DFT results

Formula, Space group, System, Method, Remark, Result
fluorite calcium fluoride, -, "interstitial potassium diffusion, path: the lowest for long-range travel, charge +1", HSE, not checked against measurements, lowest principal value of the saddle's elastic dipole less the ground state's orientation average (positive if it expands the crystal) -1.6 eV; middle principal value of the saddle's elastic dipole less the ground state's orientation average (positive if it expands the crystal) 5.6 eV; highest principal value of the saddle's elastic dipole less the ground state's orientation average (positive if it expands the crystal) 10.3 eV
reaction Al(C2H5)2(Cp)* → Al(C2H5)2* + (Cp)* on Al/Cu-terminated θ-CuAl2(101), -, -, harmonic transition-state theory on optB88-vdW//rev-vdW-DF2, the same calculation in rev-vdW-DF2 missed its lab check on barriers, "log10 of the forward rate constant in s⁻¹ (200 °C) 8.7; log10 of the forward rate constant in s⁻¹ (300 °C) 9.5; log10 of the forward rate constant in s⁻¹ (400 °C) 10.0; log10 of the backward rate constant in s⁻¹ (300 °C, per site at unit coverages) 8.3; log10 of the reaction probability per collision from the gas (300 °C) 0.0"
protonolysis reaction Hf(CH₃O)₃(NH₂)(g) + NH₃(g) → Hf(CH₃O)₂(NH₂)₂(g) + CH₃OH(g), -, -, transition-state theory with Eckart tunneling on PBE0-D3(BJ)//ωB97X-D3(BJ), the same calculation in ωB97M-V missed its lab check on rates, "log10 of the rate constant in cm³ molecule⁻¹ s⁻¹ (100 °C, high-pressure limit) -18.7; log10 of the rate constant in cm³ molecule⁻¹ s⁻¹ (200 °C, high-pressure limit) -17.2; log10 of the rate constant in cm³ molecule⁻¹ s⁻¹ (300 °C, high-pressure limit) -16.5; log10 of the rate constant in cm³ molecule⁻¹ s⁻¹ (400 °C, high-pressure limit) -16.0"
monoclinic zirconium dioxide, P2₁/c, "N_O-Fᵢ pair, charge -1, spin 1/2, on the O site with 3 Zr at a mean 2.09 Å, about C1 symmetry, nucleus: Zr with 6 O at 2.08 to 2.32 Å, 1 N at 2.12 Å and 1 F at 2.28 Å, 2.12 Å from the atom with the most spin", r²SCAN on HSE06 geometries, this charge is never the stable one; the isotropic part is numerically unsure by about 3 MHz; the isotropic part lacks core polarization; in a test radical the isotropic part was over 25% off the all-electron value, isotropic ⁹¹Zr hyperfine coupling a -4.35 MHz
rhodium silicide, Pnma, "interstitial lithium diffusion, cell setting with b < a < c", RPBE on r²SCAN geometries, not checked against measurements, migration barrier (along [010]) 1.14 eV; migration barrier (within the (100) plane) 1.25 eV; migration barrier (in all three dimensions) 1.90 eV; solution energy at the highest saddle (against bulk Li) 2.11 eV
germanium, Fd3̄m, "ordered alloy with silicon at a site fraction x = 1/32 on the germanium sublattice, Ge₃₁Si (I4̄3m), uncharged cell, stretched in the [111] direction with all other strains free to relax", RPBE, not checked against measurements; earlier instabilities weren't tested, ideal tensile strength (first peak of the true stress) 11.1 GPa; engineering tensile strain at the peak stress 17.5 %; change in the ideal tensile strength from the pure host's 2.3 %
O dangling bond (backed by one Si) near the interface of SiO₂ on pseudomorphically strained Si₀.₇₅Ge₀.₂₅(110) lattice-matched to Si, -, "5.7 Å into the amorphous SiO2 from interface 1, total charge 0, reaction: O-H → bare O + H on a nearby anion", HISS, one path at one site in one model; not checked against measurements, forward barrier 2.72 eV; reverse barrier 0.14 eV; reaction energy (final less initial state) 2.58 eV
"Cp–SiCl₃ bond breaking, cyclo[CH(SiCl₃)CHCHCHCH]* → (Cp)* + SiCl₃*, on Sc/Si-terminated ScSi (010) (lattice parameters c < a < b)", -, -, RPBE//rev-vdW-DF2, not checked against measurements, reaction energy (each species adsorbed separately) -2.47 eV